Calculated properties

Task: estimate the DFT (PBE) result for CoPt (P4/nmm) (2 + 2 superlattice).
Answer: ρ 15.67 g cm⁻³, mean nearest-neighbour distance 2.559 Å, lattice constant a 2.706 Å, cell parameter along the c axis 7.357 Å, mean separation ⟨d⟩ between cobalt and its 12 closest neighbors 2.608 Å and mean separation ⟨d⟩ between platinum and its 12 closest neighbors 2.740 Å
As measured, CoPt (P4/mmm) has a density of 15.5 g/cm³.

Q: What does r2SCAN meta-GGA give for In4AsPSb2 (Pc) (2 + 2 superlattice)?
A: The ρ is 5.402 g cm⁻³, the mean nearest-neighbour distance is 2.653 Å, the lattice constant a is 7.710 Å, the lattice parameter b is 8.892 Å, the cell parameter along the c axis is 7.686 Å and the cell angle beta (conventional cell) is 109.3 °.

Q: What does DFT (PBEsol) give for Ti2SrBaO6 (Pmma) (superlattice with 2/2 periodicity)?
A: The ρ is 5.652 g cm⁻³, the mean nearest-neighbour distance is 2.122 Å, the lattice constant a is 5.579 Å, the lattice parameter b is 3.941 Å, the cell parameter along the c axis is 11.14 Å and the mean separation ⟨d⟩ between barium and its 12 closest neighbors is 2.808 Å.

Q: What does DFT (PBE) give for Ga2In2P2SbAs (Pmm2) (superlattice with 1/1 periodicity)?
A: The ρ is 4.907 g cm⁻³, the mean nearest-neighbour distance is 2.523 Å, the lattice constant a is 4.182 Å, the lattice parameter b is 4.235 Å, the cell parameter along the c axis is 11.99 Å and the mean separation ⟨d⟩ between arsenic and its 4 closest neighbors is 2.583 Å.

Task: estimate the PBE+D3(BJ) result for Zr2S2SeTe (P3m1).
Answer: ρ 5.117 g cm⁻³, mean nearest-neighbour distance 2.631 Å, lattice constant a 3.722 Å, cell parameter along the c axis 12.26 Å and mean separation ⟨d⟩ between zirconium and its 6 closest neighbors 2.676 Å

Task: estimate the DFT (PBEsol) result for Al2GaInN4 (Pm) (superlattice with 2/2 periodicity).
Answer: ρ 5.168 g cm⁻³, mean nearest-neighbour distance 1.926 Å, lattice constant a 5.593 Å, lattice parameter b 3.223 Å, cell parameter along the c axis 10.50 Å and cell angle beta (conventional cell) 90.11 °

Q: What does DFT-LDA give for BaSrPt2As2 (P-3m1) (1 + 1 superlattice)?
A: The ρ is 8.913 g cm⁻³, the mean nearest-neighbour distance is 2.745 Å, the lattice constant a is 4.246 Å, the cell parameter along the c axis is 9.130 Å, the mean separation ⟨d⟩ between strontium and its 12 closest neighbors is 3.281 Å and the mean separation ⟨d⟩ between barium and its 12 closest neighbors is 3.420 Å.

Task: estimate the DFT (PBE) result for chalcopyrite CuGaS2 (I-42d).
Answer: ρ 4.274 g cm⁻³, mean nearest-neighbour distance 2.315 Å, lattice constant a 5.370 Å, cell parameter along the c axis 10.64 Å and mean separation ⟨d⟩ between sulfur and its 4 closest neighbors 2.318 Å
As measured, CuGaS2 (I-42d) has a density of 4.35 g/cm³ (chalcopyrite) and a = 5.36 Å (298 K).

Task: estimate the DFT (PBEsol) result for InScN2 (P3m1) (superlattice with 4/4 periodicity).
Answer: ρ 5.429 g cm⁻³, mean nearest-neighbour distance 2.111 Å, lattice constant a 3.615 Å, mean separation ⟨d⟩ between indium and its 4 closest neighbors 2.167 Å and mean separation ⟨d⟩ between scandium and its 4 closest neighbors 2.100 Å